We ran GGA-PBEsol on the band of the symmetric C-H stretch of CH3 bonded to C (one mode per cell) at the reacting site after the step O-H* + Si(nPr)Cl3 → O-Si(nPr)Cl2* + HCl on amorphous SiO2 with 4.1 OH per nm² (1.5 nm² cell) (remark: one small patch, and a learned potential made the glass; the product may have lower forms) and found that its average length of the bonds undergoing the stretching vibration is 1.103 Å.

We ran rev-vdW-DF2 on the band of the symmetric N-H stretch of NH2 bonded to Si (3 modes per cell) at the reacting site before the step N-H* + SiMe3(NMe2) → N-SiMe3* + HNMe2 on Si(100)-(2×1), with one NH2 and one H on each dimer, and every NH2 on the same side of the row (1.2 nm² cell) and found that its average length of the bonds undergoing the stretching vibration is 1.024 Å.